Calculated properties

Crystal	System	Functional	Remark	Net spin on the atom (in its Voronoi cell) [electrons]	Net p spin on the atom (in its PAW sphere) [electrons]	Net d spin on the atom (in its PAW sphere) [electrons]
Si	(In_Si + Si_i) complex, charge 0, spin 1/2, about Cs symmetry, nucleus: Si with 4 Si at 2.35 to 2.40 Å, 2.73 Å from the atom with the most spin	HSE06	probably depends on the cell's size	0.032	-0.002	0.006